First-principles data

PBE+D3(BJ) run on monoclinic Mo3S4Se2 [#8] finished: E_f = -0.90 eV/atom
DFT (PBEsol) run on hexagonal GePd2 finished: E_f = -0.58 eV/atom
DFT-LDA run on TaNbCN [I-4m2] (remark: doubtful: it includes the strain energy of another functional's geometry) finished: E_f = -1.01 eV/atom
r2SCAN+rVV10 run on monoclinic ordered Si3.5Ge0.5C3 [#8] (remark: doubtful: it includes the strain energy of another functional's geometry) finished: E_f = -0.11 eV/atom
DFT-LDA run on monoclinic AlB3Cr [#8] (remark: doubtful: it includes the strain energy of another functional's geometry) finished: E_f = -0.13 eV/atom
DFT (PBEsol) run on tungsten sulfide selenide, two-dimensional structure finished: E_f = -0.74 eV/atom
PET-OMAD-S (machine-learned potential) run on rhombohedral ordered AlAs0.8Sb0.2 [#160] finished: E_f = -0.35 eV/atom
PET-MAD-S 1.6 (machine-learned potential) run on monoclinic TiW2 [#12] finished: E_f = -0.13 eV/atom